Formula & Space group & Case & Method & Remark & Result \\
\hline
hexagonal lanthanum oxide & P-3m1 & O$_\text{i}$–Y$_\text{La}$ pair, charge 0, at a 6-fold site of O, C1 symmetry, atom: the defect's O, with 1 O, 1 Y and 3 La as neighbours & r2SCAN & - & single-atom spring constant k$_{max}$ along the stiffest direction with all other atoms clamped 27.7 eV/Å²; second-largest eigenvalue of the single-atom Hessian (all other atoms frozen) 7.60 eV/Å²; on-site force constant along the softest direction (all other atoms fixed) 4.88 eV/Å² \\
m-hafnium oxide & - & point defect Fe$_\text{i}$, charge state +2, 2 unpaired electrons, free-carrier scattering neglected, defect concentration 1 × 10²⁰ cm⁻³, directionally averaged & r²SCAN + T-matrix and Boltzmann transport & this method missed its lab check on dopants that give free carriers; the defect's scattering is probably a little low; leaves out scattering by the defect's spin or reorientation; the host's anharmonic force constants fit less well than usual & relative lowering of the 300 K lattice thermal conductivity 16 %; thermal resistivity increment ΔW (300 K) 14 m K/kW \\
scission of surface-bound CH$_{3}$N(CH$_{3}$)CH$_{2}$CH$_{2}$NCH$_{2}$ into surface-bound CH$_{3}$N(CH$_{3}$)CH$_{2}$CH$_{2}$N and CH$_{2}$ on the Co/Si termination of CoSi$_{2}$(110) & - & - & rev-vdW-DF2 & not checked against measurements & Δ$_{r}$E for separately adsorbed species -0.88 eV \\
zinc oxide & - & Li$_\text{Zn}$–Ag$_\text{Zn}$ pair, charge-state-specific ground-state geometry & HSE06 & not checked against measurements & Ω$_{rel}$ at q = 0 4.0 Å³; biaxial strain coefficient of the formation energy, (001) plane, tensile strain positive, charge state q = 0 -76 meV/%; dE_f/dε for uniaxial stress ∥ [100] (ε > 0 in tension, q = 0, min. over orientations) -48 meV/%; strain sensitivity of the defect formation energy under [100] uniaxial tensile stress, signed maximum over orientations (q = 0) -8 meV/% \\
reaction Zr(CH3)2(Cp)* → Zr(CH3)2* + (Cp)* on Al-terminated D023-ZrAl3(110) & - & - & rev-vdW-DF2 & this method puts whole depositions too far uphill & Δ$_{r}$E for separately adsorbed species 0.67 eV \\
NH$_{2}$/OH/NH-terminated a-Si$_{2}$N$_{2}$O (1.7, 3.4 and 3.4 groups/nm², respectively) & - & etch step (*NH)2(*O)Si(OH) + HF(g) + NH3(g) → (*NH)2(*O)SiF + H2O(g) + NH3(g) (HF replacing OH, with NH3 as the proton's relay), reacting Si: initial d(Si-O) = 1.62, 1.66 Å, d(Si-N) = 1.70, 1.73 Å, 1.62 Å bond broken, 1.18 nm² supercell & RPBE//r²SCAN+rVV10 & not checked against measurements; its edge-sharing tetrahedra may be unusually reactive; one patch of a glass that a learned potential made; one site of one small amorphous model; the surface is metastable, as it has a lower form & net energy change from isolated reactants to isolated products -0.38 eV; reaction energy ΔE$_{r}$ (free reactants to adsorbed products, desorption excluded) -0.38 eV; ΔE for desorbing both volatile reaction products 0.01 eV \\
gallium arsenide & - & N$_\text{As}$–Mg$_\text{Ga}$ pair, charge-state-specific ground-state geometry & HSE06 & - & formation energy change ΔE$_{form}$ at the VBM for defect charge -1 and a -1.5% hydrostatic change in cell volume -170 meV; formation energy change ΔE$_{form}$ at the VBM for defect charge -1 and a +1.5% hydrostatic change in cell volume 160 meV; strain-induced change in formation energy of the defect in charge state -1 with the Fermi level at the valence band maximum, most favourable orientation, (001) biaxial strain of -2% -358 meV; strain-induced change in formation energy of the defect in charge state -1 with the Fermi level at the valence band maximum, most favourable orientation, (001) biaxial strain of +2% 93 meV; formation enthalpy change of the defect in charge state -1 with uniaxial loading along [110] to -1% strain, preferred orientation, Fermi energy at the valence-band edge -134 meV; formation enthalpy change of the defect in charge state -1 with uniaxial loading along [110] to +1% strain, preferred orientation, Fermi energy at the valence-band edge 16 meV \\
gallium phosphide & - & Vac$_\text{Ga}$–N$_\text{P}$ pair, charge-state-specific ground-state geometry & r2SCAN & not checked against measurements & E(-1/-2) - E$_{VBM}$ 0.58 eV; pressure coefficient of the energy separation from the VBM up to the (-1/-2) level -10 meV/GPa; d[E$_{C}$ − ε(-1/-2)]/dP -9 meV/GPa \\
In3AlAs4 & P-43m & Rh on Al's site, an ordered alloy & r²SCAN+rVV10 & this charge state isn't settled & d$_{min}$(Rh–As), q = 0 2.40 Å; off-centre displacement of the Rh atom at charge 0 0.01 Å; d$_{min}$(Rh–As), q = -1 2.43 Å; off-centre displacement of the Rh atom at charge -1 0.01 Å \\
alpha-cristobalite SiO$_{2}$ (101) surface carrying 4.9 × 10¹⁴ single silanols/cm² & - & band of the Mo-C stretch of CH2 bonded to C and Mo (one mode per cell) at the reacting site after the step O-MoCl4* + BEt3 → O-MoEtCl3* + BEt2Cl (earlier: MoCl5 binds at O-H and loses Cl as HCl), A$_{cell}$ = 1.6 nm² & rev-vdW-DF2 & not checked against measurements; the product may have lower forms & out-of-plane IR intensity per cell 5.0 km/mol \\
gaseous TeO2Cl2 & - & name: dichlorodioxotellurium & binary-encounter-Bethe (BEB) theory on Hartree-Fock orbitals with an ωB97M-V threshold & this method missed its lab check & peak electron-impact TICS 11.3 Å² \\
β-Si3N4(0001) with 6.0 NH2 and 6.0 NH per nm² & - & band of the antisymmetric Si-O stretch of O bonded to C and Si (one mode per cell) at the reacting site after the step N-H* + SiPh(OMe)3 → N-SiPh(OMe)2* + MeOH, 1.5 nm² cell & PBEsol & the product may have lower forms & mean bond length ⟨r⟩ of the stretching bonds 1.659 Å \\
amorphous In-Zn oxide (In:Zn = 5:1) & - & O atom (of a hydroxyl; neighbours In at 2.26 Å (which has 6 O), In at 2.30 Å (5 O), In at 2.33 Å (6 O); H at 1.007 Å; 1.01 Å from the defect) at interstitial H (charge +1; as a hydroxyl; nearest metals In at 2.6 Å, In at 2.7 Å, In at 2.8 Å, In at 2.9 Å and In at 3.0 Å) & r²SCAN ΔSCF & a learned potential made the glass; without the cell's charged background, about 0.2 eV higher per unit of positive charge & O 1s chemical shift in binding energy, referenced to the average of all O sites in the defect-free film 1.24 eV \\
CH$_{2}$OH adsorbed on Mo(321) with a precoverage of 3.0 (CH$_{3}$)$_{3}$CN nm⁻² & - & lateral cell area: 1.67 nm² & RPBE//rev-vdW-DF2 & the same calculation in rev-vdW-DF2 missed its lab check on clean surfaces; the layer has a lower arrangement that the search missed; the search may have missed a lower arrangement of the layer; the clean surface's cell may differ in width & change in adsorption energy relative to the clean surface (positive = weaker binding) 0.43 eV \\
IrCl3 + AlI3 → IrCl2I + AlClI2 (gas-phase ligand exchange) & - & - & ωB97X-D3(BJ) & - & Δ$_{r}$S(298 K, 1 bar) 8.9 J/(mol K); ΣZPE(products) − ΣZPE(reactants) 0.3 kJ/mol \\
thermal ALD of CoSi on Co/Si-terminated CoSi(100) from CoCp2, then Si3H8 & - & doses: 10 Pa for 2 s then 100 Pa for 10 s, with 5 s purges & a mean-field microkinetic model on r²SCAN+rVV10//rev-vdW-DF2 (worse than guessing on published processes) & this model missed its lab check; growth from the precursor alone may be false; the model has no sink for the precursor's carbon, so any that stays limits growth; the slab's lower magnetic state isn't used; no growth of CoSi, with solid SiC favoured; that may be false, as this functional puts deposition too far uphill & net per-cycle Co growth at 400 °C 0.00 atoms/nm²; net per-cycle Si growth at 400 °C 0.0058 atoms/nm² \\
α-Al2O3 & R-3c & Mg on Al's site next to Y on Al's site, charge 0, spin 1/2, about C1 symmetry, nucleus: O with 3 Al at 1.87 to 1.97 Å and 1 Mg at 2.30 Å, with the most spin & PBEsol on HSE06 geometries & - & Fermi contact hyperfine coupling a$_{iso}$ of ¹⁷O -27.9 MHz; anisotropic ¹⁷O hyperfine coupling constant b (A∥ = a + 2b) -72.8 MHz; C$_{Q}$(¹⁷O) -6.56 MHz; net spin within the atom's Voronoi cell 0.457 electrons \\
a-Ga-Zn-O (cation ratio Ga:Zn = 1:5) & - & Zn atom (bonded to 4 O and 1 H; to 4 O without the defect; 2.23 Å from the defect) at an O vacancy holding one H (charge -1; as H on metal; the missing O was bonded to 2 Ga and 1 Zn; nearest metals Ga at 1.4 Å, Ga at 1.6 Å, Zn at 1.7 Å, Zn at 3.2 Å and Zn at 3.3 Å) & r2SCAN & not checked against measurements; a learned potential made the glass; it may ionize in a larger cell; metals trap two of the electrons, and in HSE06 such forms are almost never as stable as charge +1; without the cell's charged background, about 0.2 eV higher per unit of positive charge; with the core hole its sign may differ & initial-state chemical shift of the Zn 1s binding energy from its mean in the defect-free film -0.34 eV; change in the atom's initial-state Zn 1s binding energy on introducing the defect -0.34 eV \\
interstitial Zn in a-Si:H with 10 at.% H & - & net charge 0, mean of the cells & DD-PBE0 on r²SCAN geometries & not checked against measurements; a learned potential made the glass; a saddle is unconfirmed; a lower path may be missing; may be too low, as a lower state was found & barrier to diffuse 10 Å from its lowest-energy site 1.84 eV \\
amorphous GeS2 & - & one CH4 molecule, at one cell's bottleneck, centred 2.28 Å from the nearest atom of the undisturbed glass, closest contact H to S 2.67 Å & r²SCAN+rVV10 & not checked against measurements; a learned potential made the glass; what the saddle joins is unconfirmed; the barrier is only a lower bound for its path; one of the path's saddles is unconfirmed, so the barrier may be too low & overall permeation barrier along the optimal minimum-energy path (MEP) through the glass, referenced to the isolated gas species 0.77 eV; overall diffusion barrier along the optimal minimum-energy path (MEP) through the glass, referenced to the lowest-energy site 1.06 eV; ZPE-corrected minus uncorrected permeation barrier 0.07 eV \\
the reaction N2H4* → NH2NH* + H* on Ir(111) precovered with 1.2 (EtCp) per nm² & - & 1.61 nm² cell & rev-vdW-DF2 & not checked against measurements & Δ$_{r}$E for separately adsorbed species -0.12 eV \\
(110) surface of CuBr & - & reaction Cu(NH3)* + Br* → Cu vacancy + CuBr(NH3)(g) at a top Cu atom (originally bonded to 3 Br), A = 1.78 nm² per surface cell & rev-vdW-DF2//r²SCAN+rVV10 & not checked against measurements; the whole slab distorted, so it may not be the real surface & energy cost of releasing the etch product from the surface into the gas phase 1.45 eV \\
OH-terminated amorphous InGaZnO$_{4}$ (6.9 OH nm⁻²) & - & F atom (in a molecule with no bond to the surface; bonded to Cl; accepting an H bond from O; one of 2 alike) of intact adsorbed ClF3, areal coverage of 0.86 per square nanometer & HSE06 ΔSCF on r²SCAN+rVV10 geometries & not checked against measurements; one small patch, and a learned potential made the glass; the surface is metastable, as it has a lower form; at best metastable, as a reacted form is lower; less sure, as electrons probably drifted into a level that the hole pulls down; a charge-transfer final state, so the main line may lie higher & F 1s CLS relative to gas-phase ClF$_{3}$ (F bonded to Cl, averaged over 2 atoms) -2.99 eV \\
a-InGaZnO (In:Ga:Zn = 2:1:2) & - & O atom (bonded to 3 In and 1 Zn; 2.92 Å from the defect) at an O vacancy (charge 0; the missing O was bonded to 2 In and 1 Zn; nearest metals In at 1.7 Å, In at 1.9 Å, Zn at 2.0 Å, Zn at 2.9 Å and Ga at 3.6 Å) & r2SCAN & not checked against measurements; a learned potential made the glass; with the core hole its sign may differ & initial-state chemical shift of the O 1s binding energy from its mean in the defect-free film 0.13 eV; change in the atom's initial-state O 1s binding energy on introducing the defect -0.02 eV \\
4H-silicon carbide & - & Ti$_\text{Si}$–S$_\text{C}$ pair, S = 1/2 defect in 4H, Q = +1, occupying C_k and Si_k, ~Cs symmetry & HSE06 & not fully relaxed & integrated spin density summed over all C sites 0.11 electrons; integrated spin density summed over all S sites 0.03 electrons; integrated spin density summed over all Si sites 0.12 electrons; integrated spin density summed over all Ti sites 0.75 electrons \\
an O vacancy with added H near the interface of orthorhombic Hf0.5Zr0.5O2(100) on amorphous SiO2 & - & 5.7 Å into the amorphous SiO2 from interface 1 & HISS & one site in one model; includes a wider rearrangement of the stack; not checked against measurements & passivation energy ΔE$_{pass}$ relative to gas-phase H$_{2}$ (negative = exothermic), E$_{F}$ at midgap of orthorhombic Hf$_{0.5}$Zr$_{0.5}$O$_{2}$ -0.06 eV \\
ZrSiO4 & I41/amd & La on Zr's site, net spin 2 μB at charge +1 and 1 μB at charge 0 & r2SCAN & less sure for a partly filled level; one charge would lose its carrier to a band; depends on the cell's size; such values missed their lab check & emission FWHM at 0 K for electron capture in charge state +1 0.40 eV \\
bare p(2x2) Ge(100) slab with buckled Ge–Ge dimers & - & band of the symmetric C-H stretch of CH3 bonded to Si (3 modes per cell) at the reacting site after the step SiMe3(NMe2) → SiMe3* + NMe2*, A$_{cell}$ = 1.3 nm² & PBEsol & the product may have lower forms & intensity-weighted band center in the harmonic approximation 2935 cm-1 \\
ordered Hf$_{0.5}$Zr$_{0.5}$O$_{2}$ & Pc & Y$_\text{Zr}$–C$_\text{O}$ pair, polar orthorhombic phase, Hf and Zr in alternate (001) planes, charge -1, on the O site with 2 Hf at 2.13 to 2.25 Å and 2 Zr at 2.13 to 2.26 Å, atom: Y with 7 O at 2.21 to 2.92 Å and 1 C at 2.45 Å, part of the defect & r2SCAN & - & net Bader charge on Y in the ground state 2.21 e \\
a Si dangling bond (backed by three Si) with added F near the interface of HfO2/SiO2 on Si(001) (model 2) & - & 0.8 Å into the Si from interface 1, the upper (001) face of Si against SiO2 & r2SCAN & one site in one model; the site was built around H, so may be tight; a lower structure may be missing; not checked against measurements & E$_{bind}$ (E$_{F}$ at Si VBM, relative to interstitial F at 6.6 Å depth in Si, positive = bound) 2.59 eV; energy released on capture of an interstitial F atom from 6.6 Å inside the Si with the Fermi level midway between the VBM and CBM of Si 2.96 eV; BE vs. interstitial F at depth 6.6 Å in Si (E$_{F}$ at Si CB edge, positive = bound) 2.87 eV \\
a-Ga-Zn-O (cation ratio Ga:Zn = 2:1) & - & Zn atom (bonded to 4 O; 3.34 Å from the defect) at interstitial H (charge +1; as a hydroxyl; nearest metals Ga at 2.4 Å, Zn at 2.5 Å, Ga at 2.5 Å, Ga at 2.6 Å and Zn at 3.3 Å) & HSE06 on r²SCAN geometries & such values missed their lab check; a learned potential made the glass; the sign means little, as η is near 1 & ⁶⁷Zn C_Q -19.8 MHz \\
a-Ga-Zn-O (cation ratio Ga:Zn = 1:2) & - & O atom (bonded to 1 Ga and 3 Zn; 3.15 Å from the defect) at interstitial H (charge -1; as H on metal; nearest metals Zn at 1.6 Å, Zn at 2.0 Å, Zn at 2.4 Å, Ga at 2.5 Å and Ga at 2.9 Å) & LAK on r²SCAN geometries & such values missed their lab check; a learned potential made the glass; usually not the lowest form at this charge; includes a lasting rearrangement of the glass & nuclear quadrupole coupling constant C_Q of ¹⁷O 2.42 MHz \\